{"compound": "Mg₃Cd₃Zn₂S₈", "space_group": "No. 12", "method": "GGA-PBE", "minimum first-shell distance around Zn [Å]": 2.543, "distance from zinc to the furthest atom in its first coordination sphere [Å]": 2.649}
{"compound": "Cs₂LaYZn₂Te₆", "space_group": "No. 12", "method": "GGA-PBE", "minimum first-shell distance around Zn [Å]": 2.661, "distance from zinc to the furthest atom in its first coordination sphere [Å]": 2.798}
{"compound": "ZnTa2O6", "space_group": "C2/m", "method": "GGA-PBEsol", "minimum first-shell distance around Zn [Å]": 1.947, "distance from zinc to the furthest atom in its first coordination sphere [Å]": 1.947}
{"compound": "Mg₃Zn₃SSe₅", "space_group": "No. 8", "method": "r²SCAN", "minimum first-shell distance around Zn [Å]": 2.389, "distance from zinc to the furthest atom in its first coordination sphere [Å]": 2.506}